compound  symmetry  case  functional  remark  result
TaMoSe$_3$Te  P3m1  neutral O interstitial ($\mathrm{O_{i}}$), 24-atom cell  rVV10  doubtful: the average over energy may be far from the value at the Fermi level itself, and can even change the other way  average DOS within approximately ±0.4 eV of the Fermi level 0.435 states/eV per atom
Ag$_5$CuSn$_2$  Pm  Au incorporated on the Ag sublattice (AuAg) (site 3 of 5), 20% Au  r2SCAN  -  average DOS within approximately ±0.4 eV of the Fermi level 0.248 states/eV per atom
CoAl$_6$  I4/mmm  Au incorporated on the Co sublattice (AuCo), 1 in 5  PBEsol  -  average DOS within approximately ±0.4 eV of the Fermi level 0.433 states/eV per atom
orthorhombic NiGe(010)  Pnma  6.9 Å film  PBEsol  -  average DOS within approximately ±0.4 eV of the Fermi level 0.502 states/eV per atom
TaP  P-6m2  -  PBE  -  average DOS within approximately ±0.4 eV of the Fermi level 0.187 states/eV per atom; G$_H$ 127.0 GPa; isotropic Young's modulus in the Voigt–Reuss–Hill (VRH) scheme 315.1 GPa; second-order elastic constant C$_{11}$ 292.9 GPa; second-order elastic constant C$_{12}$ 118.4 GPa; second-order elastic constant C$_{13}$ 155.3 GPa
O'3-NaNiO2  C2/m  neutral H interstitial, 36-atom cell  r2SCAN  -  average DOS within approximately ±0.4 eV of the Fermi level 0.173 states/eV per atom; spin polarisation of the electronic states near the Fermi level 57.50 %; cell spin magnetic moment 9.049 μ_B; highest spin moment of any atom 1.036 μ_B
Zr2Ti3  Cm  Nb substituting for Ti (site 2 of 6), 1 in 18  r2SCAN  doubtful: the average over energy may be far from the value at the Fermi level itself, and can even change the other way  average DOS within approximately ±0.4 eV of the Fermi level 1.144 states/eV per atom
W$_2$MoGeSi$_5$  Cm  -  PBEsol  -  average DOS within approximately ±0.4 eV of the Fermi level 0.147 states/eV per atom
CdO  Fm-3m  F incorporated on the O sublattice (FO), 1 in 16  vdW-DF-C09  -  average DOS within approximately ±0.4 eV of the Fermi level 0.037 states/eV per atom
fluorite-type Al2Cu  Fm-3m  Au substituting for Cu, 1 in 8  WC  -  average DOS within approximately ±0.4 eV of the Fermi level 0.278 states/eV per atom
L10 AuCu  -  Ag incorporated on the Cu sublattice (AgCu), 25% Ag  revPBE  -  average DOS within approximately ±0.4 eV of the Fermi level 0.270 states/eV per atom
WC-type NbN  -  -  r2SCAN  -  average DOS within approximately ±0.4 eV of the Fermi level 0.098 states/eV per atom
IrPdGe  P4/nmm  neutral Pd-on-Ir antisite, 24-atom cell  RPBE  -  average DOS within approximately ±0.4 eV of the Fermi level 0.581 states/eV per atom
HfZrTi$_2$Si$_8$  Amm2  neutral Si vacancy (VSi) (site 6 of 6), 36-atom cell  PBE  -  average DOS within approximately ±0.4 eV of the Fermi level 0.288 states/eV per atom
Li$_2$CuSn  F-43m  -  LDA  -  average DOS within approximately ±0.4 eV of the Fermi level 0.242 states/eV per atom
TiTaNbC$_3$  Imm2  neutral Nb-on-Ti antisite (NbTi), 30-atom cell  r2SCAN  -  average DOS within approximately ±0.4 eV of the Fermi level 0.297 states/eV per atom